DFT results

zirconium silicate [I41/amd], complex formed by a H interstitial and a H interstitial, charge -1, spin 1/2, about C1 symmetry, nucleus: H with 1 H at 0.74 Å and 1 Zr at 2.29 Å, part of the defect, 2.74 Å from the atom with the most spin | PBEsol on HSE06 geometries (remark: this charge is never the stable one) | ¹H isotropic hyperfine coupling constant: 7.43 MHz | ¹H anisotropic hyperfine constant b (A∥ = a + 2b): -3.60 MHz | atomic spin population (Voronoi partitioning): 0.031 electrons